Computed values

| Formula | Symmetry | Case | Functional | Remark | Result | expt. |
|---|---|---|---|---|---|---|
| Ga3Al3AsSb5 | #156 | - | r²SCAN50 | - | computed largest spacing between adjacent energy levels near the Fermi level 2.961 eV; computed highest occupied to lowest unoccupied eigenvalue gap 2.961 eV | - |
| K2NiF4-type K2CoF4 | I4/mmm | (001) surface, 19.6 Å film | LDA | - | magnetic moment 0.43 Bohr magnetons per atom | - |
| indium bismuth selenide (InBiSe2) | #8 | - | PBEsol | - | volume per atom 28.2 Å^3/atom | - |
| GaSF | - | neutral S vacancy in a sheet, calculated in a cell of 48 atoms | HSE06 | doubtful | EA 4.10 eV | - |
| Sc5Si2Sb | #69 | Ti replacing Sc (9-fold site), 1 in every 20 substituted | r²SCAN | - | mean density of states in a window of roughly ±0.4 eV centred on EF 0.825 states/eV per atom; spin polarization around the Fermi energy 29.65 %; net spin magnetic moment per cell 10.12 μ_B; largest atomic spin magnetic moment 1.118 μ_B | - |
| In3Ga5P2As6 | P1 | neutral As-on-P antisite (site 1 of 2), 32-atom cell | PBE0 | - | computed largest spacing between adjacent energy levels near the Fermi level 1.460 eV; computed highest occupied to lowest unoccupied eigenvalue gap 1.460 eV | - |
| stibnite Sb2S3 | #62 | - | PBEsol+D3(BJ) | doubtful: it includes the strain energy of another functional's geometry | heat of formation -0.44 eV per atom | formation enthalpy = -141.8 kJ/mol (298 K) |
| CsTeSe3 | #14 | (001) surface, 13.1 Å slab | v2-sregTM | - | computed band gap 0.87 eV | - |